Computed values

- CaMgSi2P4 (No. 82), (100) face, 15.8 Å film: HSE06 calculated band gap 1.38 eV
- VRh3 (Pm-3m), Sn substituting for Rh, 1 in 24: HSE06 substitution energy 0.03 eV
- orthorhombic EuI2 (No. 61), neutral iodine vacancy (3-fold site), 24-atom cell: HSE06 calculated gap between filled and empty levels 0.837 eV, net spin moment of the cell 57 μB, largest spin moment on one atom 7.049 μB
- SrCa2Au (Pnma), (010) surface, 14.9 Å film: TM work function 2.77 eV
- K2CrOF5 (No. 63), substitutional sulfur on the fluorine site (site 2 of 3), 10% S: r2SCAN mean distance from the doped site to its nearest neighbour 2.289 Å, change in volume per atom 16.36 %
- RbIO3 (No. 31), (110) face, 10.9 Å film: r2SCAN ionization energy 5.93 eV
- SrSn2As2 (No. 166), (11-20) face, 4.2 Å film: PET-MAD-S 1.6 (machine-learned potential) surface energy 0.51 J/m2
- UNiGa5 (P4/mmm), neutral Ga-on-Ni antisite, 28-atom cell: HSE06 (remark: not the ground state) density of states within about 0.4 eV of the Fermi level 0.318 states/eV per atom, spin polarisation near the Fermi level 2.49 %, largest spin moment on one atom 2.230 μB
- Nb4Cr4CN3 (No. 38): MS-PBEl density of states within about 0.4 eV of the Fermi level 0.389 states/eV per atom
- TiNbGe (P4/nmm), (100) surface, 10.8 Å film: PET-OMat-S (machine-learned potential) surface energy 2.00 J/m2
- TaW2MoSe8 (No. 187), neutral molybdenum on the tungsten site, 36-atom cell, from the pure elements: r²SCAN-L (remark: doubtful: it includes the strain energy of another functional's geometry) defect formation energy -0.44 eV
- Mg2PdSn2 (I41/amd), (001) surface, 4.9 Å film: PBEsol (remark: doubtful) density of states within about 0.2 eV of the Fermi level 0.585 states/eV per atom
- TaPd2 (Immm), Ag substituting for Pd, 1 in 18: HISS density of states within about 0.4 eV of the Fermi level 0.435 states/eV per atom
- CuO (No. 131), substitutional lead on the copper site, 12.5% Pb: PBEsol density of states within about 0.4 eV of the Fermi level 0.528 states/eV per atom
- LaLuO3 (No. 148), (0001) face, 10.2 Å film: MACE-MPA-0 (machine-learned potential) surface energy 1.02 J/m2
- WVO4 (No. 113), substitutional niobium on the tungsten site, 25% Nb: PBEsol (remark: doubtful: the cells may be in different spin or electronic states, so their differences needn't come from the stated change) net spin moment of the cell 3.591 μB